Computed values

## AlH$_2$Cl(ads) → AlHCl(ads) + H(ads) on the Mo(110) surface
optB88-vdW//rev-vdW-DF2 results
remark: this method puts whole depositions too far uphill
ΔE of reaction with adsorbates at infinite separation: -0.22 eV

## amorphous InGaZnO4 (cooled at 270 K/ps), O atom (bonded to 1 In and 2 Zn at 1.87 to 2.05 Å), defect-free, quenched sample 6
r2SCAN results
remark: such values missed their lab check; a learned potential made the glass
electric quadrupole coupling constant C_Q of the O-17 nucleus: 3.83 MHz
electric field gradient asymmetry parameter: 0.39

## a-SiO$_2$ with a free-OH surface coverage of 1.4 groups/nm², etch step (*O)3Si(OH) + HF(g) → (*O)2SiF(OH) + *OH (HF breaking the Si-O back bond, with a neighbouring group of the surface as the proton's relay), surface Si with pre-reaction bonds to O of 1.62, 1.64, 1.64 and 1.66 Å, of which the 1.64 Å one breaks, lateral cell area 1.45 nm²
transition-state theory on rev-vdW-DF2//r2SCAN+rVV10 results
remark: r2SCAN+rVV10 missed its lab check on barriers; one patch of a glass that a learned potential made; one site of one small amorphous model; other bonds change too; the surface is metastable, as it has a lower form
log10 of the reaction rate per free site in s⁻¹ from the gas phase at 1 Torr and 25 °C: -15.5
log10 of the reaction rate per free site in s⁻¹ from the gas phase at 1 Torr and 250 °C: -7.9
log10 of the reaction rate per free site in s⁻¹ from the gas phase at 1 Torr and 600 °C: -3.9
base-10 logarithm of the first-order rate constant in s⁻¹ for reaction of the adsorbed reactant at 25 °C: -12.3
base-10 logarithm of the first-order rate constant in s⁻¹ for reaction of the adsorbed reactant at 250 °C: -2.0
base-10 logarithm of the first-order rate constant in s⁻¹ for reaction of the adsorbed reactant at 600 °C: 3.4

## β-Si3N4 [P63/m], Mg on Si's site, in its lowest form at each charge
r2SCAN results
remark: not checked against measurements
relaxation volume of the defect with charge 0: 9.8 Å³